Calculated properties

According to PET-OMat-S (machine-learned potential), Cr2 N2 Nb1 Ti1 (P4mm, tetragonal) has a lowest zone-center optical phonon frequency (negative if imaginary) of 154.4 cm^-1. At the PET-MAD-S 1.6 (machine-learned potential) level, W4Hf3Si5 (Cm) shows a lowest zone-center optical phonon frequency (negative if imaginary) of 72.08 cm^-1. At the LDA level, In1 Sn1 Te2 (P4/mmm, tetragonal) (-1% equibiaxial strain in (001)) shows a lowest zone-center optical phonon frequency (negative if imaginary) of 37.04 cm^-1. At the LDA level, BHfN2Cl (I-4m2) shows a lowest zone-center optical phonon frequency (negative if imaginary) of 163.4 cm^-1, an average high-frequency dielectric constant of 6.122, a polarization-averaged long-wavelength refractive index of 2.474 and a n_e − n_o of 0.043. According to PBE, Ge2 O8 Si1 Sn1 (C2, monoclinic) has a lowest zone-center optical phonon frequency (negative if imaginary) of 70.34 cm^-1. According to PBEsol, C1 In1 (P6_3mc, hexagonal) has a lowest zone-center optical phonon frequency (negative if imaginary) of 76.68 cm^-1. According to PBEsol, gamma titanium monoaluminide (lattice fixed to that of TiGa) has a lowest zone-center optical phonon frequency (negative if imaginary) of 295.6 cm^-1. At the PBE+D2 level, antifluorite dilithium selenide shows a lowest zone-center optical phonon frequency (negative if imaginary) of 329.7 cm^-1, an average high-frequency dielectric constant of 4.339, a polarization-averaged long-wavelength refractive index of 2.083 and a n_e − n_o of 0.000. At the MACE-MPA-0 (machine-learned potential) level, Au2 Cd1 Y1 (Fm-3m, cubic) shows a lowest zone-center optical phonon frequency (negative if imaginary) of 58.74 cm^-1. According to MACE-MPA-0 (machine-learned potential), Co1 Fe1 Ni2 (I-4m2, tetragonal) has a lowest zone-center optical phonon frequency (negative if imaginary) of 181.8 cm^-1. According to PBE, a sheet of BN (+2.4% uniaxial strain along a shortest lattice vector) has a lowest zone-center optical phonon frequency (negative if imaginary) of 806.6 cm^-1. Experiment gives Ti0.5Hf0.5O2 (orthorhombic, Pbcn) a refractive index of 2.08 (film, at 550 nm, as deposited, XPS Hf:Ti 0.48:0.52). At the PBEsol level, ordered Ti0.5Hf0.5O2 (Cmmm, orthorhombic) (lattice fixed to that of SnHfO4) shows a lowest zone-center optical phonon frequency (negative if imaginary) of -276.0 cm^-1, an average high-frequency dielectric constant of 6.393 and a polarization-averaged long-wavelength refractive index of 2.528.